DFT results

[PET-OMat-S (machine-learned potential)] CoPd4Ni4 (space group I4/mmm): elastic constant C44 = 100.4 GPa, maximum zone-centre vibrational frequency of the computational cell = 241.2 cm⁻¹, Hill-averaged Poisson ratio = 0.328, speed of sound (longitudinal, polycrystalline) = 5.058 km s⁻¹, polycrystalline shear wave velocity = 2.558 km s⁻¹, Debye temperature from elastic constants = 363.4 K
[PET-MAD-S 1.6 (machine-learned potential)] LiGaS2 (space group I-42d): elastic constant C44 = 35.40 GPa, maximum zone-centre vibrational frequency of the computational cell = 377.4 cm⁻¹, Hill-averaged Poisson ratio = 0.283, speed of sound (longitudinal, polycrystalline) = 5.162 km s⁻¹, polycrystalline shear wave velocity = 2.838 km s⁻¹, Debye temperature from elastic constants = 347.0 K
[MACE-MPA-0 (machine-learned potential)] trigonal In6Cu3Co (space group P3m1): elastic constant C44 = 24.40 GPa, Hill-averaged Poisson ratio = 0.372, speed of sound (longitudinal, polycrystalline) = 3.551 km s⁻¹, polycrystalline shear wave velocity = 1.605 km s⁻¹, Debye temperature from elastic constants = 200.7 K
[PET-OMat-S (machine-learned potential)] FeCo2Ni2 (space group I4mm): elastic constant C44 = 118.5 GPa, Hill-averaged Poisson ratio = 0.282, speed of sound (longitudinal, polycrystalline) = 5.641 km s⁻¹, polycrystalline shear wave velocity = 3.107 km s⁻¹, Debye temperature from elastic constants = 464.2 K
[PET-OMAD-S (machine-learned potential)] tetragonal Ti2YS4I (space group P4/mmm): elastic constant C44 = 12.71 GPa, Hill-averaged Poisson ratio = 0.301, speed of sound (longitudinal, polycrystalline) = 5.125 km s⁻¹, polycrystalline shear wave velocity = 2.732 km s⁻¹, Debye temperature from elastic constants = 312.3 K
[MACE-MPA-0 (machine-learned potential)] tetragonal CoFeMn2 (space group I4/mmm): elastic constant C44 = 156.4 GPa, Hill-averaged Poisson ratio = 0.147, speed of sound (longitudinal, polycrystalline) = 5.194 km s⁻¹, polycrystalline shear wave velocity = 3.340 km s⁻¹, Debye temperature from elastic constants = 491.9 K
[PET-OMAD-S (machine-learned potential)] TiNb2Ru3 (space group P-3m1): elastic constant C44 = 48.12 GPa, Hill-averaged Poisson ratio = 0.393, speed of sound (longitudinal, polycrystalline) = 5.518 km s⁻¹, polycrystalline shear wave velocity = 2.316 km s⁻¹, Debye temperature from elastic constants = 315.9 K
[PET-MAD-S 1.6 (machine-learned potential)] tetragonal Al2InIr3 (space group P4/mmm): elastic constant C44 = 109.0 GPa, Hill-averaged Poisson ratio = 0.290, speed of sound (longitudinal, polycrystalline) = 4.767 km s⁻¹, polycrystalline shear wave velocity = 2.592 km s⁻¹, Debye temperature from elastic constants = 352.3 K
[EAM (force field)] Pd6Al (space group R-3): elastic constant C44 = 38.24 GPa, maximum zone-centre vibrational frequency of the computational cell = 275.6 cm⁻¹, Hill-averaged Poisson ratio = 0.377, speed of sound (longitudinal, polycrystalline) = 4.607 km s⁻¹, polycrystalline shear wave velocity = 2.047 km s⁻¹, Debye temperature from elastic constants = 279.1 K
[PBEsol] rhombohedral TiK3Cl6 (space group R-3): elastic constant C44 = 5.53 GPa, highest spin magnetic moment among all atomic sites = 0.830 μ_B, Hill-averaged Poisson ratio = 0.349, speed of sound (longitudinal, polycrystalline) = 3.403 km s⁻¹, polycrystalline shear wave velocity = 1.639 km s⁻¹, Debye temperature from elastic constants = 179.2 K
[PET-OMat-S (machine-learned potential)] tetragonal SnBe2SiAs4 (space group I-4): elastic constant C44 = 57.23 GPa, Hill-averaged Poisson ratio = 0.218
[EAM (force field)] Co6PdNi (space group P3m1): elastic constant C44 = 55.21 GPa, Hill-averaged Poisson ratio = 0.349, speed of sound (longitudinal, polycrystalline) = 5.298 km s⁻¹, polycrystalline shear wave velocity = 2.550 km s⁻¹, Debye temperature from elastic constants = 376.1 K
[PET-MAD-S 1.6 (machine-learned potential)] tetragonal Nb2TaZr (space group P4/mmm): elastic constant C44 = 34.64 GPa, Hill-averaged Poisson ratio = 0.368
[PET-OMat-S (machine-learned potential)] tetragonal PdRhFe (space group P4/nmm): elastic constant C44 = 165.2 GPa, Hill-averaged Poisson ratio = 0.293, speed of sound (longitudinal, polycrystalline) = 6.311 km s⁻¹, polycrystalline shear wave velocity = 3.414 km s⁻¹, Debye temperature from elastic constants = 481.5 K
[PBEsol] hexagonal GaRu3 (space group P63/mmc) (remark: doubtful: the cell is unstable against strain in DFT): elastic constant C44 = 39.11 GPa, Hill-averaged Poisson ratio = 0.454
[MACE-MPA-0 (machine-learned potential)] tetragonal CdCs2GeS4 (space group I-4): elastic constant C44 = 9.57 GPa, maximum zone-centre vibrational frequency of the computational cell = 329.6 cm⁻¹, Hill-averaged Poisson ratio = 0.331, speed of sound (longitudinal, polycrystalline) = 3.003 km s⁻¹, polycrystalline shear wave velocity = 1.510 km s⁻¹, Debye temperature from elastic constants = 159.2 K
[optPBE-vdW] RuFeCoGa (space group F-43m): elastic constant C44 = 111.7 GPa, highest spin magnetic moment among all atomic sites = 2.761 μ_B, Hill-averaged Poisson ratio = 0.324
[PET-MAD-S 1.6 (machine-learned potential)] rhombohedral Sn2Si5C6Ge (space group R3m): elastic constant C44 = 94.18 GPa, Hill-averaged Poisson ratio = 0.235, Vickers hardness (empirical model) = 16.08 GPa
[PET-MAD-S 1.6 (machine-learned potential)] tetragonal Pt8Si (space group I4/mmm): elastic constant C44 = 50.91 GPa, maximum zone-centre vibrational frequency of the computational cell = 185.7 cm⁻¹, Hill-averaged Poisson ratio = 0.449, speed of sound (longitudinal, polycrystalline) = 3.602 km s⁻¹, polycrystalline shear wave velocity = 1.099 km s⁻¹, Debye temperature from elastic constants = 151.1 K
[SevenNet-l3i5 (machine-learned potential)] MoPt3Ni3 (space group P63/m): elastic constant C44 = 14.66 GPa, Hill-averaged Poisson ratio = 0.417, speed of sound (longitudinal, polycrystalline) = 3.602 km s⁻¹, polycrystalline shear wave velocity = 1.360 km s⁻¹, Debye temperature from elastic constants = 192.2 K
[SevenNet-l3i5 (machine-learned potential)] LiGaMn2O6 (space group R3): elastic constant C44 = 71.00 GPa, Hill-averaged Poisson ratio = 0.275
[PET-OMAD-S (machine-learned potential)] tetragonal Au5MgCa (space group I-4m2): elastic constant C44 = 19.96 GPa, maximum zone-centre vibrational frequency of the computational cell = 302.8 cm⁻¹, Hill-averaged Poisson ratio = 0.371, speed of sound (longitudinal, polycrystalline) = 3.290 km s⁻¹, polycrystalline shear wave velocity = 1.491 km s⁻¹, Debye temperature from elastic constants = 188.2 K
[MACE-MPA-0 (machine-learned potential)] tetragonal La4Sb3Bi (space group I4/mmm): elastic constant C44 = 21.82 GPa, Hill-averaged Poisson ratio = 0.240, speed of sound (longitudinal, polycrystalline) = 3.718 km s⁻¹, polycrystalline shear wave velocity = 2.174 km s⁻¹, Debye temperature from elastic constants = 217.8 K
[PET-OMAD-S (machine-learned potential)] hexagonal MoHfSi (space group P-62m): elastic constant C44 = 110.3 GPa, Hill-averaged Poisson ratio = 0.282, speed of sound (longitudinal, polycrystalline) = 5.384 km s⁻¹, polycrystalline shear wave velocity = 2.968 km s⁻¹, Debye temperature from elastic constants = 389.7 K